Simulation summary

r2SCAN predicts that tetragonal AlPdZr2 (space group P4/mmm) has an a-axis lattice constant of 3.043 Å, a lattice parameter c of 8.033 Å, a mass per unit volume of 7.054 g/cc, a mean distance to the closest neighbouring atom of 2.929 Å and a shortest interatomic distance of 2.914 Å.
r2SCAN gives a neutral S-on-P antisite in RbPS3 (space group Immm) (40-atom cell, from the pure elements) an E_form of 2.89 eV.
MS-B86bl predicts that the Cl_O defect (site 1 of 4) in mullite-type Fe4Bi2O9 (1-in-18 replacement) (remark: not the ground state) has a net spin magnetisation per cell of 39 Bohr magnetons and a highest spin magnetic moment among all atomic sites of 4.136 Bohr magnetons.
r2SCAN gives MgCo2As2 (space group Fmmm) (remark: doubtful) a G_VRH of 34.34 GPa, a Young's modulus (Voigt–Reuss–Hill average) of 93.80 GPa, a ν (Hill average) of 0.366, a longitudinal sound velocity vl (polycrystalline) of 5.008 km s⁻¹, an isotropic aggregate VS of 2.305 km s⁻¹ and a Debye temperature from elastic constants of 313.5 K.